r2SCAN+rVV10 run on a-Al2O3 (7.2 OH/nm²), band of the bend of OH bonded to two Al (the 4th highest in wavenumber of 4 such; one mode per cell) at the reacting site after the step O-H* + HfCl4 → O-HfCl3* + HCl, cell area 1.1 nm² (remark: such values missed their lab check in r2SCAN+rVV10; one small patch, and a learned potential made the glass; other bonds also changed, which the equation doesn't show; the product may have lower forms) finished: band position (harmonic approximation) = 748 cm-1, harmonic frequency ω of the deuterated analog (D for H) = 567 cm-1
PBEsol at r2SCAN's lattice run on sphalerite ZnTe, point defect N_Te, charge -1, Td symmetry, local vibrational mode: the highest of 2, 3-fold degenerate finished: harmonic frequency calculated in the 64-atom host supercell with one k-point = 497 cm-1
r2SCAN run on zincblende CdTe in #216, In_Cd–H_i pair, charge 0, C3v symmetry, local vibrational mode: the 3rd highest of 3, mostly of atoms other than the defect's H, 2-fold degenerate (remark: may lie within the host's longitudinal optical band) finished: harmonic wavenumber ν̃ = 168 cm-1, harmonic frequency calculated in the 64-atom host supercell with one k-point = 168 cm-1
PBEsol run on amorphous InGaZnO4 with 6.9 OH per nm², band of the O-H stretch of hydrogen-bonded OH bonded to Ga and In (one mode per cell) at the reacting site before the step O-GaMe2* + H2O → O-GaMe(OH)* + CH4 (earlier: GaMe3 binds at O-H and loses Me as CH4), 1.2 nm² cell (remark: such values missed their lab check in r2SCAN+rVV10; one small patch, and a learned potential made the glass; noisy force constants) finished: band position (harmonic approximation) = 3145 cm-1
r2SCAN+rVV10 run on β-Si3N4(0001) with 6.0 NH2 and 6.0 NH per nm², band of the antisymmetric Si-N stretch of NH bonded to two Si (2 modes per cell) at the reacting site before the step N-H* + MoCl5 → N-MoCl4* + HCl, 1.5 nm² cell (remark: such values missed their lab check in r2SCAN+rVV10; less sure, as it couples to atoms that were held) finished: ω_harm (intensity-weighted mean) = 947 cm-1
PBEsol run on amorphous HfO2 with 6.7 OH per nm², band of the bend of OH bonded to two Hf (the 2nd highest in wavenumber of 5 such; one mode per cell) at the reacting site before the step O-HfCl3* + H2O → O-HfCl2(OH)* + HCl (earlier: HfCl4 binds at O-H and loses Cl as HCl), 1.2 nm² cell (remark: such values missed their lab check in r2SCAN+rVV10; one small patch, and a learned potential made the glass) finished: band position (harmonic approximation) = 958 cm-1
rev-vdW-DF2 run on α-cristobalite SiO2(101) surface with 4.9 single silanol groups per nm², band of the antisymmetric C-H stretch of CH3 bonded to C (mixed with the C-H stretch of CH2 bonded to C and N; 13 modes per cell) at the reacting site after the step O-H* + Hf(NEt2)4 → O-Hf(NEt2)3* + HNEt2, cell area 1.6 nm² (remark: such values missed their lab check in r2SCAN+rVV10; the product may have lower forms) finished: ω_harm (intensity-weighted mean) = 3009 cm-1
PBEsol at r2SCAN's lattice run on monoclinic ZrO2 in #14, C_O–N_O pair, charge +1, at a 3-fold site of O, C1 symmetry, local vibrational mode: the only one, mainly a stretch of N-C (remark: its lab check passed, but had no case like this) finished: harmonic wavenumber ν̃ = 1498 cm-1
r2SCAN+rVV10 run on Ru(0001) surface with a (2×2) overlayer of O in hcp hollows at 0.25 ML coverage, band of the C-C stretch of CH bonded to two C and Pt (mixed with the bend of CH bonded to two C and Pt; the 2nd highest in wavenumber of 4 such; one mode per cell) at the reacting site after the step Pt(MeCp)Me3 → C9H15Pt* + H* (Pt(MeCp)Me3 dissociates at a C-H bond of the ring's methyl), cell area 1.0 nm² (remark: such values missed their lab check in r2SCAN+rVV10; the product may have lower forms) finished: band position (harmonic approximation) = 1377 cm-1, harmonic frequency ω of the deuterated analog (D for H) = 1321 cm-1
HSE06 at r2SCAN's lattice run on wurtzite AlN in #186, N_i–N_i pair, charge +2, Cs symmetry, local vibrational mode: the highest of 4, shared by the defect's N and N finished: harmonic wavenumber ν̃ = 1541 cm-1
r2SCAN+rVV10 run on (2×2)-O/Ir(111), 0.25 ML in fcc hollow sites, band of the bend of CH bonded to two C and Ir (mixed with the C-C stretch of CH bonded to two C and Ir; the 4th highest in wavenumber of 6 such; one mode per cell) at the reacting site after the step RuCp2 → Ru(C5H5)* + C5H5*, cell area 1.0 nm² (remark: such values missed their lab check in r2SCAN+rVV10; the product may have lower forms) finished: band position (harmonic approximation) = 1082 cm-1
rev-vdW-DF2 run on hydroxylated anatase TiO2(001) with 4.7 terminal OH groups per nm², band of the O-H stretch of weakly hydrogen-bonded OH bonded to Ti (2 modes per cell), cell area 1.3 nm² (remark: such values missed their lab check in r2SCAN+rVV10; the real surface's full reconstruction is left out) finished: ω_harm (intensity-weighted mean) = 3422 cm-1
RPBE at r2SCAN's lattice run on zinc-blende AlAs in F-43m, Be on Al's site next to a vacancy of As, charge +2, C3v symmetry, local vibrational mode: the highest of 2 found about its light atoms, 2-fold degenerate finished: harmonic frequency calculated in the 64-atom host supercell with one k-point = 587 cm-1
HSE06 at r2SCAN's lattice run on 3C-SiC in #216, B_Si–P_Si pair, 3C polytype, charge 0, Cs symmetry, local vibrational mode: the highest of 4, mostly of atoms other than the defect's P and B, in a phonon gap (remark: its lab check passed, but had no case like this) finished: harmonic wavenumber ν̃ = 728 cm-1
RPBE at r2SCAN's lattice run on hexagonal La2O3, Ge_La–Si_La pair, charge 0, C1 but nearly Cs symmetry, local vibrational mode: the highest of 4 found about its light atoms, mainly a stretch of O-Si (remark: its lab check passed, but had no case like this) finished: harmonic wavenumber ν̃ = 872 cm-1
PBEsol at r2SCAN's lattice run on wurtzite GaN in #186, P_N–P_N pair, charge +2, Cs symmetry, local vibrational mode: the 3rd highest of 4, in a phonon gap (remark: its lab check passed, but had no case like this) finished: harmonic wavenumber ν̃ = 432 cm-1